Computed values

| compound | space group | case | method | remark | substitution energy E_sub [eV] |
|---|---|---|---|---|---|
| Cs3KS2 | No. 115 | S-site Bi (Bi(S)), 1/8 substitution | AM05 | doubtful: it includes the strain energy of another functional's geometry | 2.8 |
| HfW2MoSi8 | No. 69 | Si-site As (As(Si)) (next to 1 Mo, 5 Si and 4 W), 1/16 substitution | DFT-r2SCAN | - | 0.7 |
| hP12-WB2 | - | W-site Bi (Bi(W)), 1/16 substitution | PET-OMAD-S (machine-learned potential) | - | 7.1 |
| Sc3BPb | No. 166 | Pb-site Mg (Mg(Pb)), 1/7 substitution | DFT-r2SCAN | - | 2.6 |